DFT results

β-Si3N4 (0001) with surface densities of 6.0 nm⁻² for NH2 and 6.0 nm⁻² for NH, F atom (bonded to Si of the surface; accepting an H bond from N) of reacted MoF6 (split into F5H2MoN (with NH2 from the slab, with no bond to the surface) and F (on Si)), adsorbed at a surface density of 0.67 × 10¹⁴ per cm²
functional: PBEsol ΔSCF on r²SCAN+rVV10 geometries
remark: its lab check passed, but had no case like this; other products may be lower
F 1s XPS peak position on a binding-energy scale zeroed at the adsorbate-free surface's vacuum level and calibrated with one measured line: 689.66 eV

a-Al2O3/a-InGaZnO4 stack, added F atom (bonded to 1 Ga at 1.91 Å and 1 Zn at 2.09 Å with an angle of 115°; 2.3 Å into the amorphous InGaZnO4 from the interface) at an O vacancy with added F (charge +1; 2.3 Å into the amorphous InGaZnO4 from the interface) in a stack
functional: r²SCAN ΔSCF on HSE06 geometries
remark: atoms' shifts narrowly missed their lab check; one small model of the interface
F 1s core-level binding energy referenced to the a-InGaZnO4 VBM (calibrated against one experimental line): 683.82 eV